Computed values

compound; symmetry; case; method; remark; result
MgZn3Se4; P-43m; P on Se's site, an ordered alloy; DFT (r2SCAN); -; "Bader charge of the P atom (defect charge +2) -0.42 e; Bader charge of the P atom (defect charge +1) -0.74 e; Bader charge of the P atom (defect charge -1) -1.22 e"
PtSSe on SnS2 with the S plane at the interface (S-Pt-Se upward), AbC AbC stacking; -; stacking order: bottom → top, anions: uppercase, in-plane lattices: strained to match; HSE06-D3(BJ) on r2SCAN+rVV10 geometries; not checked against measurements; electrostatic potential step (vacuum above minus below) 628.6 mV